Calculated properties

amorphous In-Ga-Zn oxide (In:Ga:Zn = 2:1:1), Zn atom (bonded to 4 O; 3.05 Å from the defect) at an O vacancy holding one H (charge -1; as H on metal; the missing O was bonded to 1 In, 1 Ga and 1 Zn; nearest metals Zn at 1.5 Å, Ga at 1.8 Å, In at 2.0 Å, Ga at 2.7 Å and Zn at 3.5 Å); HSE06 on r2SCAN geometries (remark: such values missed their lab check; a learned potential made the glass; the structure isn't a minimum in HSE06; it may ionize in a larger cell; metals trap two of the electrons, and in HSE06 such forms are almost never as stable as charge +1); quadrupole coupling C_Q of ⁶⁷Zn 22.0 MHz
amorphous Ga-Zn oxide (Ga:Zn = 1:5), Zn atom (bonded to 4 O; 3.94 Å from the defect) at an O vacancy (charge 0; the missing O was bonded to 1 Ga and 3 Zn; nearest metals Zn at 1.4 Å, Zn at 1.8 Å, Zn at 1.9 Å, Ga at 3.0 Å and Zn at 3.4 Å); HSE06 on r2SCAN geometries (remark: such values missed their lab check; a learned potential made the glass; includes a lasting rearrangement of the glass); quadrupole coupling C_Q of ⁶⁷Zn 19.0 MHz
amorphous indium-zinc oxide (1:2 In:Zn), Zn atom (bonded to 4 O; 2.71 Å from the defect) at an O vacancy holding one H (charge -1; as H on metal; the missing O was bonded to 2 In and 2 Zn; nearest metals Zn at 1.9 Å, In at 2.1 Å, In at 2.3 Å, Zn at 2.7 Å and Zn at 3.2 Å); HSE06 on r2SCAN geometries (remark: such values missed their lab check; a learned potential made the glass; it may ionize in a larger cell; metals trap two of the electrons, and in HSE06 such forms are almost never as stable as charge +1); quadrupole coupling C_Q of ⁶⁷Zn 25.5 MHz
non-crystalline In–Ga–Zn oxide with [In]:[Ga]:[Zn] = 1:3:6, Zn atom (bonded to 4 O; 3.84 Å from the defect) at interstitial H (charge -1; as H on metal; nearest metals Zn at 1.7 Å, Ga at 1.7 Å, Zn at 2.5 Å, Zn at 2.9 Å and Zn at 3.1 Å); r2SCAN meta-GGA (remark: such values missed their lab check; a learned potential made the glass; usually not the lowest form at this charge; the sign means little, as η is near 1); quadrupole coupling C_Q of ⁶⁷Zn 18.1 MHz; field-gradient asymmetry η 0.98
amorphous gallium-zinc oxide (1:2 Ga:Zn), Zn atom (bonded to 4 O; 3.96 Å from the defect) at an O vacancy (charge +2; the missing O was bonded to 1 Ga and 2 Zn; nearest metals Zn at 1.7 Å, Ga at 2.6 Å, Zn at 3.1 Å, Zn at 3.2 Å and Ga at 3.3 Å); HSE06 on r2SCAN geometries (remark: such values missed their lab check; a learned potential made the glass; the sign means little, as η is near 1); quadrupole coupling C_Q of ⁶⁷Zn 15.7 MHz
amorphous In-Zn oxide (In:Zn = 1:3), Zn atom (bonded to 4 O at 1.94 to 2.02 Å), defect-free, quenched sample 5; r2SCAN with semicore states (remark: such values missed their lab check; a learned potential made the glass); quadrupole coupling C_Q of ⁶⁷Zn 14.5 MHz
non-crystalline In–Ga–Zn oxide with [In]:[Ga]:[Zn] = 1:3:2, Zn atom (bonded to 5 O; 3.74 Å from the defect) at interstitial H (charge -1; as a hydroxyl; nearest metals Ga at 2.5 Å, Zn at 2.5 Å, Zn at 2.6 Å, Ga at 2.7 Å and In at 2.9 Å); HSE06 on r2SCAN geometries (remark: such values missed their lab check; a learned potential made the glass; metals trap two of the electrons, and in HSE06 such forms are almost never as stable as charge +1; includes a lasting rearrangement of the glass); quadrupole coupling C_Q of ⁶⁷Zn -24.4 MHz
amorphous Ga-Zn oxide (Ga:Zn = 5:1), Zn atom (bonded to 4 O at 1.91 to 2.04 Å), defect-free, quenched sample 4; LAK on r2SCAN geometries (remark: such values missed their lab check; a learned potential made the glass); quadrupole coupling C_Q of ⁶⁷Zn 38.1 MHz
amorphous indium-zinc oxide (1:5 In:Zn), Zn atom (neighbours O at 1.90, 1.99, 2.03 and 2.06 Å; nearest metal Zn at 2.68 Å; 2.35 Å from the defect) at interstitial H (charge +1; as a hydroxyl; nearest metals Zn at 2.3 Å, Zn at 2.4 Å, In at 2.5 Å, In at 2.7 Å and Zn at 2.9 Å); r2SCAN meta-GGA (remark: such values missed their lab check; a learned potential made the glass); quadrupole coupling C_Q of ⁶⁷Zn -25.4 MHz; field-gradient asymmetry η 0.48
amorphous In-Zn oxide (In:Zn = 2:1), Zn atom (bonded to 4 O; 3.79 Å from the defect) at interstitial H (charge -1; as H on metal; nearest metals In at 1.8 Å, In at 2.1 Å, In at 2.4 Å, Zn at 3.0 Å and Zn at 3.1 Å); HSE06 on r2SCAN geometries (remark: such values missed their lab check; a learned potential made the glass; usually not the lowest form at this charge); quadrupole coupling C_Q of ⁶⁷Zn 23.5 MHz
amorphous gallium-zinc oxide (1:1 Ga:Zn), Zn atom (bonded to 4 O at 1.93 to 2.02 Å), non-defective cell, melt-quench realization 7; r2SCAN with semicore states (remark: such values missed their lab check; a learned potential made the glass); quadrupole coupling C_Q of ⁶⁷Zn -18.8 MHz
amorphous gallium-zinc oxide (2:1 Ga:Zn), Zn atom (bonded to 4 O; 3.78 Å from the defect) at interstitial H (charge +1; as a hydroxyl; nearest metals Ga at 2.3 Å, Ga at 2.4 Å, Ga at 2.6 Å, Ga at 3.3 Å and Ga at 3.3 Å); r2SCAN meta-GGA (remark: such values missed their lab check; a learned potential made the glass); quadrupole coupling C_Q of ⁶⁷Zn 44.1 MHz; field-gradient asymmetry η 0.47
amorphous indium-zinc oxide (1:1 In:Zn), Zn atom (with a share of the trapped electrons; neighbours O at 1.92, 2.00 and 2.16 Å; nearest metal In at 2.63 Å; 1.57 Å from the defect) at an O vacancy with one H 4.1 Å away (charge -1; as H on metal; the missing O was bonded to 2 In and 2 Zn; the metals nearest to the vacant site are Zn at 1.6 Å, In at 1.8 Å, In at 2.5 Å, In at 3.1 Å and Zn at 3.3 Å); HSE06 on r2SCAN geometries (remark: such values missed their lab check; a learned potential made the glass; metals trap two of the electrons, and in HSE06 such forms are almost never as stable as charge +1; the sign means little, as η is near 1); quadrupole coupling C_Q of ⁶⁷Zn 21.4 MHz; field-gradient asymmetry η 0.85
non-crystalline In–Ga–Zn oxide with [In]:[Ga]:[Zn] = 1:1:2, Zn atom (bonded to 4 O; 3.47 Å from the defect) at an O vacancy holding one H (charge -1; as H on metal; the missing O was bonded to 2 In and 2 Zn; nearest metals Zn at 1.9 Å, In at 2.1 Å, Zn at 2.7 Å, In at 3.0 Å and Ga at 3.2 Å); LAK on r2SCAN geometries (remark: such values missed their lab check; a learned potential made the glass; metals trap two of the electrons, and in HSE06 such forms are almost never as stable as charge +1); quadrupole coupling C_Q of ⁶⁷Zn -30.6 MHz
non-crystalline In–Ga–Zn oxide with [In]:[Ga]:[Zn] = 5:1:6, Zn atom (bonded to 5 O; to 4 O without the defect; 3.49 Å from the defect) at an O vacancy holding one H (charge -1; as H on metal; the missing O was bonded to 1 In, 1 Ga and 2 Zn; nearest metals Ga at 1.5 Å, Zn at 1.9 Å, In at 2.0 Å, Zn at 2.7 Å and Zn at 2.8 Å); HSE06 on r2SCAN geometries (remark: such values missed their lab check; a learned potential made the glass; it may ionize in a larger cell; metals trap two of the electrons, and in HSE06 such forms are almost never as stable as charge +1); quadrupole coupling C_Q of ⁶⁷Zn 15.7 MHz
non-crystalline In–Ga–Zn oxide with [In]:[Ga]:[Zn] = 1:1:4, Zn atom (bonded to 4 O; 3.13 Å from the defect) at an O vacancy holding one H (charge +1; as H on metal; the missing O was bonded to 2 Ga and 2 Zn; nearest metals Ga at 1.8 Å, Ga at 1.9 Å, Zn at 2.5 Å, Zn at 2.7 Å and Zn at 3.3 Å); LAK on r2SCAN geometries (remark: such values missed their lab check; a learned potential made the glass; includes a lasting rearrangement of the glass; the sign means little, as η is near 1); quadrupole coupling C_Q of ⁶⁷Zn 22.4 MHz
non-crystalline In–Ga–Zn oxide with [In]:[Ga]:[Zn] = 2:1:3, Zn atom (bonded to 5 O at 1.94 to 2.30 Å), non-defective cell, melt-quench realization 4; r2SCAN with semicore states (remark: such values missed their lab check; a learned potential made the glass); quadrupole coupling C_Q of ⁶⁷Zn -19.6 MHz
low-density amorphous structure of InGaZnO₄ at 5.24 grams per cubic centimetre, Zn atom (bonded to 4 O; 3.06 Å from the defect) at an O vacancy with one H 2.5 Å away (charge -1; as H on metal; the missing O was bonded to 2 In and 2 Zn; the metals nearest to the vacant site are In at 1.7 Å, Zn at 1.8 Å, In at 2.1 Å, Zn at 2.3 Å and Ga at 3.4 Å); LAK on r2SCAN geometries (remark: such values missed their lab check; a learned potential made the glass; it may ionize in a larger cell; metals trap two of the electrons, and in HSE06 such forms are almost never as stable as charge +1); quadrupole coupling C_Q of ⁶⁷Zn -10.9 MHz
non-crystalline In–Ga–Zn oxide with [In]:[Ga]:[Zn] = 1:2:1, Zn atom (bonded to 4 O; 2.70 Å from the defect) at an O vacancy holding one H (charge -1; as H on metal; the missing O was bonded to 1 In and 2 Ga; nearest metals Ga at 1.9 Å, In at 2.0 Å, Ga at 2.5 Å, Zn at 2.7 Å and In at 3.1 Å); HSE06 on r2SCAN geometries (remark: such values missed their lab check; a learned potential made the glass; metals trap two of the electrons, and in HSE06 such forms are almost never as stable as charge +1; includes a lasting rearrangement of the glass); quadrupole coupling C_Q of ⁶⁷Zn 13.2 MHz
non-crystalline In–Ga–Zn oxide with [In]:[Ga]:[Zn] = 1:4:1, Zn atom (bonded to 4 O; 3.28 Å from the defect) at interstitial H (charge -1; as H on metal; nearest metals In at 1.8 Å, Ga at 2.2 Å, Ga at 2.5 Å, Ga at 2.7 Å and In at 2.8 Å); r2SCAN meta-GGA (remark: such values missed their lab check; a learned potential made the glass; usually not the lowest form at this charge; includes a lasting rearrangement of the glass); quadrupole coupling C_Q of ⁶⁷Zn -18.2 MHz; field-gradient asymmetry η 0.39